DD-PBE0 on HSE06 geometries gives Au on the Ga site (Au_Ga) in GaN (charge 0, spin 1, about Cs symmetry, nucleus: Ga with 4 N at 1.94 to 1.95 Å, 3.24 Å from the atom with the most spin, mean of 2 alike) (remark: the ground state is unsure; the isotropic part lacks core polarization) a ⁶⁹Ga isotropic hyperfine coupling of -24.5 MHz and an axial hyperfine coupling constant b of ⁶⁹Ga (with A∥ = a + 2b) of -0.51 MHz.